DFT results

V$_{3}$C$_{2}$ (space group #63) by PET-OMat-S (machine-learned potential) -> wavenumber of the lowest-lying optical phonon at the Brillouin zone centre (negative if imaginary) 179.0 cm^-1
FeCrNa$_{6}$Si$_{2}$C$_{2}$O$_{14}$ (space group #6) by PET-OMat-S+D3(BJ) (machine-learned potential) (remark: not the ground state) -> G$_{VRH}$ 31.85 GPa, modulus of elasticity (Hill average) 83.95 GPa, maximum zone-centre phonon frequency ω$_{max}$ of the modelled cell 1552 cm^-1, excess enthalpy over a mechanical mixture of P21/m Na$_{3}$CrSiCO$_{7}$ and P21/m Na$_{3}$FeSiCO$_{7}$ 0.353 meV atom⁻¹, Poisson's ratio (Hill) 0.318, longitudinal sound velocity v$_{l}$ (polycrystalline) 6.298 km s⁻¹